Calculated properties

hexagonal La2O3 in P-3m1, Y on La's site next to a vacancy of O, charge +2, on the O site with 4 La at 2.37 to 2.45 Å by r2SCAN → Bader charge of La (one atom 4.9 Å from the defect's centre) 2.09 e, Bader charge of O (one atom 4.9 Å from the defect's centre) -1.35 e
La_i in amorphous CaMgSi2O6, charge +3, mean over cells by r2SCAN (remark: a learned potential made the glass) → Bader charge of La (at the start of migration) 2.23 e, net spin moment (at the start of migration) 0.0 μB, distance from La to its nearest atom (at the start of migration) 2.28 Å, strain energy of the glass (at the start of migration) 4.91 eV